Calculated properties

Calculations on a substitutional Al impurity at the Be site in alpha-BeCl2 with r²SCAN+rVV10 with HSE06 band edges yield a (+/0) thermodynamic transition level above the valence band edge of 4.85 eV, a (+/0) thermodynamic transition level below the conduction band edge of 3.00 eV, a (0/−) thermodynamic transition level above the valence band edge of 5.67 eV, a (0/−) thermodynamic transition level below the conduction band edge of 2.18 eV, a (−/2−) thermodynamic transition level above the valence band edge of 6.82 eV and a (−/2−) thermodynamic transition level below the conduction band edge of 1.03 eV.
Calculations on migration of the Zn interstitial in AlN (wurtzite, q = +2) with DFT-HSE06 (remark: this method missed its lab check) yield a migration energy within the (0 0 1) plane of 0.84 eV.